Simulation summary

Mn2O4Sr (#40), double counting: following, kelvin: 1200 by PBEsol+DMFT at 1200 K, paramagnetic -> E_g (DMFT, paramagnetic) 1.8 eV, maximum persistent local magnetic moment along one axis in the paramagnetic state (DMFT) 3.9 μ_B, max. local √⟨m_z²⟩ (DMFT) 3.98 μ_B
KCo2Te2 (I4/mmm) by DFT (PBE) -> formation energy per atom -0.3 eV/atom
CCl2N2Sr2 (#12) by DFT (PBE) -> net magnetization 0.0 μ_B/atom
GdB2C (Pmma) by r2SCAN meta-GGA -> formation energy per atom -0.5 eV/atom
LuZnBiO (P4/nmm) by HSE06 hybrid DFT -> calculated bandgap energy 0.3 eV
BaLiP (#194) by r2SCANh -> net magnetization 0.0 μ_B/atom
MnOF (Pmn21) by r2SCAN+U -> largest local moment 3.45 μ_B, saturation magnetization 1.41 T, absolute spin polarisation at the Fermi level 100 %, energetic preference for ferromagnetism over the lowest-lying alternative ordering 26 meV per magnetic atom
Cl6NiTl2V (#225) by r2SCAN+rVV10 -> G 26 GPa, elastic modulus (E) 66 GPa